Calculated properties

TiCr6P4 [P-6m2, No. 187], point defect H_i⁰, 33-atom cell
functional: DFT-PBEsol
remark: doubtful
total spin moment per cell: 1.708 μB

Mg8Al4Ta4SeN15 [P1]
functional: DFT-PBEsol
remark: doubtful: the moment doesn't fit the electron count, so bands are partly filled on this k-mesh
highest spin moment of any atom: 0.163 μB

(010)-oriented BaSrCrO4 surface [P2_1/m, No. 11], 8.7 Å film
functional: DFT (r2SCAN)
IP: 3.54 eV

(11-20)-oriented Zr6AlN surface [R-3, No. 148], 12.6 Å film
functional: vdW-DF-C09
WF: 2.89 eV

TaNbW2 [Fm-3m, No. 225], point defect W_Ta⁰, 32-atom cell
functional: DFT-PBEsol
average DOS within approximately ±0.4 eV of the Fermi level: 0.681 states/eV per atom

Au3VSe4 [P-43m, No. 215], point defect v_Au⁰, 32-atom cell, from the pure elements
functional: DFT (r2SCAN)
formation energy E_f: -0.24 eV

MgLa2FeO6 [R-3, No. 148], point defect Fe_Mg⁰, 40-atom cell
functional: DFT (r2SCAN)
average DOS within approximately ±0.4 eV of the Fermi level: 0.190 states/eV per atom
spin polarization P close to the Fermi level: 32.98 %
total spin moment per cell: 21.98 μB
highest spin moment of any atom: 3.961 μB

Pt7Pd2 [P-31m, No. 162]
functional: EAM (force field)
cell volume per atom: 14.9 Å3/atom

Ti5Rh3 [Im-3m]
functional: HISS
average DOS within approximately ±0.4 eV of the Fermi level: 0.805 states/eV per atom

Ta3NbW4 [Pmmm, No. 47], point defect V_Ta⁰ (site 2 of 2), 32-atom cell
functional: hybrid DFT (HSE06)
average DOS within approximately ±0.4 eV of the Fermi level: 0.654 states/eV per atom

Ti2TaCo8Al [Pmm2, No. 25], point defect Zr_Ti (next to 2 Al, 12 Co and 2 Ti), 1 in 4
functional: DFT-PBEsol
average DOS within approximately ±0.4 eV of the Fermi level: 1.359 states/eV per atom
highest spin moment of any atom: 0.371 μB

In2Ga3AsSb4 [R3m, No. 160]
functional: PET-MAD-S 1.6 (machine-learned potential)
lowest zone-centre optic mode frequency (negative when imaginary): 30.97 cm⁻¹

Sr2Ir3AgGa4 [C222, No. 21], point defect Hg_Ga (site 3 of 3), 1 in 12
functional: DFT (r2SCAN)
energy of substitution: 1.14 eV

(010)-oriented B4P2AsSb surface [Cm, No. 8], 5.0 Å film
functional: DFT (r2SCAN)
remark: doubtful: the cell isn't fully relaxed
E_vac − E_CBM: 5.35 eV

(11-20)-oriented CdHg3Te4 surface [R3m, No. 160], 9.2 Å film
functional: DFT (r2SCAN)
surface energy: 0.16 J/m2

YScAl2N4 [C2/m, No. 12], point defect V_N⁰ (next to 3 Al, 2 Sc and 1 Y), 32-atom cell
functional: SOGGA
remark: doubtful
computed largest energy gap near the Fermi level: 0.347 eV

Pb2Sn8Se5Te5 [P1, No. 1], point defect V_Te⁰ (site 3 of 5), 40-atom cell, from the pure elements
functional: r²SCAN+rVV10
remark: doubtful: it includes the strain energy of another functional's geometry
formation energy E_f: 2.06 eV

Ti6Ir7Al16 [Fm-3m, No. 225], point defect V_Ir⁰ (site 2 of 2), 29-atom cell, from the pure elements
functional: MACE-MPA-0 (machine-learned potential)
formation energy E_f: 3.42 eV

(100)-oriented LaPtAuSi2 surface [P4/nmm, No. 129], 12.9 Å film
functional: r²SCAN+SOC
WF: 4.14 eV

AuCu2InSn4 [P-3m1, No. 164]
functional: BEEF-vdW
average DOS within approximately ±0.2 eV of the Fermi level: 0.437 states/eV per atom

YGaN2 [P3121]
functional: hybrid DFT (HSE06)
formation enthalpy: -1.06 eV atom⁻¹

Zn2SnSi2O8 [C2/m], neutral Si vacancy, 26-atom cell
functional: vdW-DF2
remark: doubtful: the moment doesn't fit the electron count, so bands are partly filled on this k-mesh
total spin moment per cell: 3.517 μB
highest spin moment of any atom: 0.603 μB

(010)-oriented Cd2OS surface [Cm, No. 8], 9.7 Å film
functional: MACE-MPA-0 (machine-learned potential)
surface energy: 0.39 J/m2

Mo2V3Co [R-3m, No. 166]
functional: PET-OMat-S (machine-learned potential)
cell volume per atom: 13.7 Å3/atom